According to rev-vdW-DF2, AlI adsorbed on the Mo (110) facet has a shortest bond from adsorbate Al to surface Mo of 2.56 Å, a shortest bond from adsorbate I to surface Mo of 2.84 Å and a Al-I bond length within the adsorbate of 3.04 Å.